First-principles data

We ran r²SCAN+rVV10 on PCl3 on an otherwise clean W(110) surface (molecular adsorption, coverage 0.88 nm⁻²) (remark: this method missed its lab check; at best metastable, as a reacted form is lower in r2SCAN+rVV10) and found that its ΔE_ads (negative means binding) is -2.60 eV.